Simulation summary

Calculations on Ge on Zr's site next to Si on Zr's site in monoclinic ZrO2 (P21/c) (charge +1, spin 1/2, about C1 symmetry, nucleus: Zr with 7 O at 2.04 to 2.29 Å, 2.19 Å from the atom with the most spin) with DFT-HSE06 (remark: the isotropic part is numerically unsure by about 3 MHz; the isotropic part lacks core polarization) yield a ⁹¹Zr Fermi contact term A_iso of 6.33 MHz.
With r²SCAN on HSE06 geometries, we obtain for Sc on Hf's site next to a vacancy of O in HfZrO4 (Pc) (polar orthorhombic phase, Hf and Zr in alternate (001) planes, charge 0, spin 1/2, on the O site with 2 Hf and 1 Zr at a mean 2.11 Å, about C1 symmetry, nucleus: Zr with 7 O at 2.04 to 2.28 Å, 3.54 Å from the atom with the most spin) (remark: the isotropic part is numerically unsure by about 3 MHz; the isotropic part lacks core polarization; in a test radical the isotropic part was over 25% off the all-electron value) a ⁹¹Zr Fermi contact term A_iso of -10.6 MHz.